Calculated properties

a monoclinic lanthanum tantalate(010) slab in #13 (11.3 Å film) was studied in DFT-PBEsol, where its surface energy σ equals 0.6 J m⁻². a cubic RuGe2(111) slab in #225 (13.5 Å film) was studied in DFT-PBEsol, where its surface energy σ equals 0.8 J m⁻². a hexagonal SrPtAs(11-20) slab in #194 (6.3 Å film) was studied in PET-OMAD-S (machine-learned potential), where its surface energy σ equals 1.0 J m⁻². a tetragonal Li2MgZrO4(100) slab in #119 (4.2 Å film) was studied in DFT-r2SCAN, where its surface energy σ equals 0.9 J m⁻². Within PET-OMat-S (machine-learned potential), a rhombohedral Ti3HfCN3(11-20) slab in #160 (6.2 Å film) is found to have a surface energy σ of 2.7 J m⁻². Within DFT-PBE, the (11-20) surface of Zn2STe in P3m1 (4.0 Å film) (remark: doubtful: it includes the strain energy of another functional's geometry) is found to have a surface energy σ of 0.2 J m⁻². a monoclinic Pb3Se2Te(010) slab in #12 (13.4 Å film) was studied in PET-MAD-S 1.6 (machine-learned potential), where its surface energy σ equals 0.3 J m⁻². Within r²SCAN+D3(BJ)-ATM, the (010) surface of Nb2AsP in Pc (14.3 Å film) is found to have a surface energy σ of 2.2 J m⁻². a hexagonal CoAg(11-20) slab in #187 (4.1 Å film) was studied in DFT-PBE, where its surface energy σ equals 1.1 J m⁻². Within MACE-MPA-0 (machine-learned potential), the (110) surface of B2 NiAl in Pm-3m (12.2 Å film) is found to have a surface energy σ of 1.6 J m⁻². Within SCAN, a monoclinic hafnia(010) slab in #14 (5.2 Å film) (remark: doubtful: it includes the strain energy of another functional's geometry) is found to have a surface energy σ of 2.8 J m⁻². Within DFT-r2SCAN, a trigonal Cu2InScO4(11-20) slab in #164 (6.5 Å film) is found to have a surface energy σ of 1.1 J m⁻². a monoclinic RuNiGe2(100) slab in #4 (4.8 Å film) was studied in PBE+rVV10L (remark: doubtful: it includes the strain energy of another functional's geometry), where its surface energy σ equals 1.6 J m⁻². Within DFT-PBE, a tetragonal RhPtAl2(110) slab in #123 (8.8 Å film) is found to have a surface energy σ of 1.1 J m⁻². Within DFT-PBE, a costibite cobalt antimony sulfide(010) slab (9.6 Å film) is found to have a surface energy σ of 1.2 J m⁻². Within rev-vdW-DF2, the (100) surface of Pt2Mo-type VNi2 in Immm (6.2 Å film) (remark: doubtful: it includes the strain energy of another functional's geometry) is found to have a surface energy σ of 2.9 J m⁻². Within SevenNet-l3i5 (machine-learned potential), a tetragonal Zr5CN4(110) slab in #139 (9.2 Å film) is found to have a surface energy σ of 1.3 J m⁻². a rhombohedral ZrSiC2(11-20) slab in #160 (6.6 Å film) was studied in PET-OMAD-S (machine-learned potential), where its surface energy σ equals 1.4 J m⁻². Within PBE+D3(BJ), the (100) surface of BiSbSe3 in Pnma (5.8 Å film) (remark: doubtful: it includes the strain energy of another functional's geometry) is found to have a surface energy σ of 0.3 J m⁻². a rhombohedral Sn2SSe(11-20) slab in #166 (6.2 Å film) was studied in DFT-PBEsol, where its surface energy σ equals 0.6 J m⁻². a monoclinic aluminium tantalate(001) slab in #12 (18.4 Å film) was studied in MACE-MPA-0 (machine-learned potential), where its surface energy σ equals 0.8 J m⁻². Within vdW-DF, the (001) surface of CoCuTe4 in P21/c (9.5 Å film) (remark: doubtful: it includes the strain energy of another functional's geometry) is found to have a surface energy σ of 0.2 J m⁻². an orthorhombic SnGeN2(010) slab in #46 (7.7 Å film) was studied in DFT-PBEsol, where its surface energy σ equals 1.2 J m⁻². The (100) surface of Ru3Ga in I4/mmm (3.7 Å film) was studied in DFT-PBEsol, where its surface energy σ equals 2.4 J m⁻². a trigonal CaGaGeH(11-20) slab in #156 (6.2 Å film) was studied in PET-OMat-S (machine-learned potential), where its surface energy σ equals 0.7 J m⁻². Within DFT-PBEsol, a cubic CuAl3(111) slab in #221 (6.7 Å film) is found to have a surface energy σ of 0.9 J m⁻². Within MACE-MPA-0 (machine-learned potential), a monoclinic scandia(100) slab in #12 (11.3 Å film) is found to have a surface energy σ of 1.0 J m⁻². Within PET-OMAD-S (machine-learned potential), a tetragonal Cd4HgS5(100) slab in #119 (4.2 Å film) is found to have a surface energy σ of 0.3 J m⁻². The (100) surface of Ni2Cu3 in C2/m (3.6 Å film) was studied in r²SCAN+rVV10 (remark: doubtful: it includes the strain energy of another functional's geometry), where its surface energy σ equals 2.4 J m⁻². Within PET-MAD-S 1.6 (machine-learned potential), a CrB-type scandium monosilicide(100) slab (7.9 Å film) is found to have a surface energy σ of 1.9 J m⁻². Within PET-OMat-S (machine-learned potential), a tetragonal AuNiSn(001) slab in #139 (12.5 Å film) is found to have a surface energy σ of 0.6 J m⁻². The (110) surface of MgZnO2 in P4/mmm (8.5 Å film) was studied in PBE+D4 (remark: doubtful: it includes the strain energy of another functional's geometry), where its surface energy σ equals 1.0 J m⁻².